We ran r2SCAN on an O atom (of a hydroxyl; neighbours Zn at 2.03 Å (which has 4 O), Zn at 2.08 Å (4 O), Zn at 2.10 Å (4 O); H at 0.966 Å; 0.97 Å from the defect) at interstitial H (charge +1; as a hydroxyl; nearest metals Zn at 2.7 Å, Zn at 2.7 Å, Zn at 2.7 Å, Zn at 3.5 Å and In at 3.8 Å) in amorphous InGaZnO4 of low density (5.24 g/cm³) (remark: such values missed their lab check; a learned potential made the glass) and found that its oxygen-17 quadrupolar coupling C_Q is -6.36 MHz and its quadrupolar asymmetry is 0.19.
When the band of the C-O stretch of CO bonded to Mo (the higher in wavenumber of 2 such; one mode per cell) at the reacting site after the step Mo(CO)6 → Mo(CO)5* + CO on Q³ α-cristobalite SiO₂(101) surface (4.9 SiOH nm⁻²) (in-plane cell area of 1.6 nm²) is calculated with PBEsol (remark: the product may have lower forms), the avg. bond length (stretching bonds) is 1.156 Å.